| Crystal | Symmetry | Case | Functional | Remark | Result |
|---|---|---|---|---|---|
| NbTi<sub>3</sub>Si<sub>8</sub> | Pmm2, orthorhombic | -1% uniaxial strain parallel to [100] | PET-OMat-S (machine-learned potential) | - | elastic strain energy 0.907 meV atom⁻¹; axial stress under uniaxial loading (tensile positive) -1.978 GPa |
| Al<sub>2</sub>In<sub>2</sub>BiAs<sub>2</sub>Sb | Pmm2, orthorhombic | -3% uniaxial strain parallel to [010] | PET-OMat-S (machine-learned potential) | - | elastic strain energy 5.354 meV atom⁻¹; axial stress under uniaxial loading (tensile positive) -1.822 GPa |
| Co3Ni2Si10 | Immm | -1.5% biaxial strain in the (001) plane | PBEsol | doubtful | elastic strain energy 6.580 meV atom⁻¹ |
| TaNbO5 | Pm | -1% biaxial strain in the (010) plane | PBE | - | elastic strain energy 4.935 meV atom⁻¹; average in-plane normal stress (+ tensile, − compressive) -5.433 GPa |